interstitial oxygen just below the silicon-terminated (112) surface of tetragonal MoSi2, adsorbate density 4.8 O nm⁻² (4/cell), lowest-energy subsurface position of the weakest-bound atom for depths down to 2.15 Å, remaining adsorbates on the surface by rev-vdW-DF2 => Δz of O from the topmost clean-surface atoms (positive outward) -0.88 Å, shortest d(O–Si) 1.78 Å, nearest-neighbor O–O distance between this atom and the rest of the layer 2.30 Å, atoms-in-molecules (AIM) charge of oxygen -1.64 e
O in place of one Al atom 2.1 Å below the Al/Co-terminated CoAl(110) surface, O relaxes off the site by rev-vdW-DF2 => Δz of O from the topmost clean-surface atoms (positive outward) -1.03 Å, off-site displacement of O 1.55 Å, shortest d(O–Al) 1.85 Å, shortest d(O–Co) 1.88 Å, atoms-in-molecules (AIM) charge of oxygen -1.25 e, greatest distance moved by a host atom 0.49 Å